Crystal; System; Method; Result
otherwise clean GaN(10-10) surface; reaction H* + H* → H2(g) (recombinative desorption) at two bonded surface atoms (Sc-H and N-H), 1.32 nm² cell; r2SCAN+rVV10; "transition-state interatomic distance of the H–H bond made in the reaction 0.99 angstrom; TS bond length of the Sc–H bond that is cleaved 2.03 angstrom; TS bond length of the N–H bond that is cleaved 1.43 angstrom; lower bound on the TS imaginary frequency 1030 1/cm"
otherwise clean AlN(10-10) surface; reaction H* + H* → H2(g) (recombinative desorption) at two top atoms that face each other across a trough (Al-H and N-H), 1.23 nm² cell; r2SCAN+rVV10; "transition-state interatomic distance of the H–H bond made in the reaction 0.84 angstrom; TS bond length of the Al–H bond that is cleaved 1.90 angstrom; TS bond length of the N–H bond that is cleaved 1.73 angstrom; lower bound on the TS imaginary frequency 301 1/cm"